Computed values

Sc3CuO in Cmcm, (110) surface, 6.3 Å film by DFT (r2SCAN) -> mean distance to the nearest neighbour 2.257 Å, distance between the film's outermost nuclei 5.191 Å, shortest distance between two atoms 2.137 Å
SnSi2Ge3 in P2_1, no. 4, neutral Sn antisite on the Ge site (SnGe) (next to 1 Si and 3 Sn), 24-atom host supercell, chemical potentials taken from the elemental phases by DFT (LDA) -> formation energy 0.48 eV
La2Te5 in P2_1/m, no. 11, Cl replacing Te (ClTe) (site 5 of 5), substitution level 1/20 by MACE-MPA-0 (machine-learned potential) (remark: doubtful: it includes the strain energy of another functional's geometry) -> substitution energy -0.50 eV
CuPdPtHf(1 0 0) in I-4m2, no. 119, t_film = 7.9 Å by DFT (r2SCAN) -> calculated band gap 0.00 eV
AlNiHf4 in I422, no. 97, Ge replacing Al (GeAl), substitution level 1/4 by SG4 -> density of states within about 0.4 eV of the Fermi level 1.088 states/eV per atom
Rb2TeBr6(1 0 1) in I4/m, no. 87, t_film = 18.6 Å by MACE-MPA-0+D3(BJ) (machine-learned potential) -> surface energy 0.15 J/m2
PtCo2Fe in P4/mmm, no. 123, neutral Co antisite on the Fe site (CoFe), 32-atom host supercell, chemical potentials taken from the elemental phases by PET-OMat-S (machine-learned potential) -> formation energy 0.21 eV
RhMo2Ta3(0 1 0) in Cmmm, no. 65, t_film = 6.7 Å by DFT-PBEsol -> surface energy 3.37 J/m2
W3GeSi5 in Fmm2, no. 42 by rMS-RPBEl -> density of states within about 0.4 eV of the Fermi level 0.134 states/eV per atom
Zn2CdS2Te in P3m1, no. 156 by DFT-PBEsol -> volume 23.9 Å³/atom
ScYSe2 in P-3m1, no. 164, neutral Se monovacancy (VSe), 36-atom host supercell, chemical potentials taken from the elemental phases by optB88-vdW (remark: doubtful: it includes the strain energy of another functional's geometry) -> formation energy 4.62 eV
SrB2PbO6 in R-3, neutral Sr vacancy, 40-atom cell by vdW-DF-cx -> net spin moment of the cell 2 μB, largest spin moment on one atom 0.138 μB
CuLi4NBr2 in Immm, no. 71 by DFT (r2SCAN) -> lattice constant a 3.676 Å, lattice constant b 6.278 Å, lattice constant c 11.93 Å
ordered TaMoSe2.5Te1.5 in P3m1, no. 156, neutral Se monovacancy (VSe) (site 2 of 5), 36-atom supercell by r2SCAN+rVV10 -> density of states within about 0.4 eV of the Fermi level 0.274 states/eV per atom, spin polarisation near the Fermi level -20.73 %, net spin moment of the cell 5.019 μB, largest spin moment on one atom 0.465 μB
SnSrSeS in Cm, no. 8 by PET-OMAD-S (machine-learned potential) -> volume 27.0 Å³/atom
GaIrYLa, (010) thin film, roughly 10 angstroms thick, using the ordered phase's crystallographic axes, outermost gallium atoms replaced by indium by hybrid DFT (HSE06) -> density of states within about 0.2 eV of the Fermi level 0.556 states/eV per atom
SrSiV2O8 in P-3, no. 147 by hybrid DFT (HSE06) (remark: doubtful) -> electron effective mass 3.31 m_e
La2ZnRhO6 in P21/c, (010) surface, 8.5 Å film by hybrid DFT (HSE06) -> largest spin moment on one atom 0.595 μB
Ni3Pt4CoSi8 in Pm, no. 6, Zn replacing Pt (ZnPt) (site 1 of 4), substitution level 1/8 by DFT (r2SCAN) -> lattice constant a 5.346 Å, lattice constant b 3.471 Å, lattice constant c 11.57 Å, mean distance from the doped site to its 10 nearest neighbours 2.608 Å, change in volume per atom -0.061 %
Rb4SbAsSn2H2 in Pm by DFT-PBEsol -> formation energy -0.32 eV/atom
ordered W0.5Mo0.5Se0.25Te1.75 in Cm, no. 8 by DFT (r2SCAN) -> calculated band gap 0.85 eV
Zr3MoZn2 in Cmmm by SevenNet-0 (machine-learned potential) -> formation energy -0.21 eV/atom
KIO3 in R3c, no. 161 by rev-vdW-DF2 -> calculated widest gap near the Fermi level 1.748 eV, calculated gap between filled and empty levels 1.748 eV [lab value: KIO3 (P1): optical gap = 4.02 eV (single crystal, 298 K, optical absorption edge)]
Ca4Y3ScTe8 in R-3m, neutral Y interstitial, 32-atom cell by SCAN+rVV10 -> density of states within about 0.4 eV of the Fermi level 0.529 states/eV per atom
ordered Hf0.5Ti0.5Zr2N in C2/m, no. 12 by SevenNet-l3i5 (machine-learned potential) -> volume 17.5 Å³/atom
LaPo in Fm-3m, no. 225 by DFT (r2SCAN) -> lattice constant a 6.647 Å, density 7.868 g/cm³, mean distance to the nearest neighbour 3.324 Å, mean distance from Po to its 6 nearest neighbours 3.324 Å
TiNbN2 in P2/m, neutral Nb vacancy (site 1 of 2), 24-atom cell, from the pure elements by vdW-DF-C09 (remark: doubtful: it includes the strain energy of another functional's geometry) -> formation energy 2.01 eV
In3GaPAs3 in Cm, (010) surface, 4.2 Å film by DFT-PBEsol -> electron affinity 3.64 eV
stannite SnHgCu2Se4 in I-42m, no. 121 by HSEsol -> calculated widest gap near the Fermi level 0.325 eV, calculated gap between filled and empty levels 0.325 eV [lab value: band gap = 0.17 eV (stannite, 300 K, direct)]
SrHOCl(11-20) in P6_3mc, no. 186, t_film = 10.3 Å by vdW-DF3-opt2 -> ionization potential 6.15 eV
AlBN2 in P-4m2, no. 115 by DFT (LDA) -> calculated widest gap near the Fermi level 2.568 eV, calculated gap between filled and empty levels 2.568 eV
ordered In2.5Ga0.5N2As in P1, no. 1, Sn replacing As (SnAs) (next to 1 Ga and 3 In), substitution level 1/4 by DFT (r2SCAN) -> substitution energy 1.82 eV